DFT results

r2SCAN-L predicts that LuSc2InGaN5 (Imm2) (remark: doubtful: it includes the strain energy of another functional's geometry) has an alloy formation enthalpy from the Imm2 parent compounds Sc3InGaN5 and Lu3InGaN5 of 15.51 meV per atom.
LAK predicts that Sc2HfIr2 (P-3m1, trigonal) (remark: doubtful: it includes the strain energy of another functional's geometry) has a formation enthalpy of -0.99 eV per atom.
DFT-r2SCAN predicts that RbAu3Si (R3m, rhombohedral) (ε_biax = +1.5% in the (11-20) plane, all other strains zero) (remark: without LO-TO splitting) has a top zone-centre optical mode of 295 1/cm.
DFT-r2SCAN gives D022 VPd3 (I4/mmm) (+1% biaxial strain in the (001) plane) a lattice strain perpendicular to the (001) planes of -1.073 %.